First-principles data

| compound | case | functional | remark | result |
|---|---|---|---|---|
| gaseous SiCl2(SMe) | name: dichloro(methanethiolato)silicon | binary-encounter-Bethe (BEB) theory on G0W0 levels//ωB97X-D3(BJ) | not checked against measurements | k_ion (Maxwellian electrons, k_BT = 2 eV) 5.2e-16 m³/s; k_ion (Maxwellian electrons, k_BT = 3 eV) 4e-15 m³/s; k_ion (Maxwellian electrons, k_BT = 5 eV) 2.6e-14 m³/s; k_ion (Maxwellian electrons, k_BT = 10 eV) 1.3e-13 m³/s |
| amorphous In-Ga oxide (In:Ga = 3:1) | O atom (bonded to 2 In and 1 Ga; 2.94 Å from the defect) at an O vacancy holding one H (charge +1; as H on metal; the missing O was bonded to 3 In and 1 Ga; nearest metals In at 2.1 Å, In at 2.1 Å, Ga at 2.4 Å, In at 2.6 Å and In at 3.6 Å) | r2SCAN | not checked against measurements; a learned potential made the glass; without the cell's charged background, about 0.2 eV higher per unit of positive charge; with the core hole its sign may differ | initial-state ΔBE(O 1s) vs. the O mean in the defect-free film -0.20 eV; initial-state O 1s core-level shift (CLS) from the same atom's binding energy in the pristine structure 0.03 eV |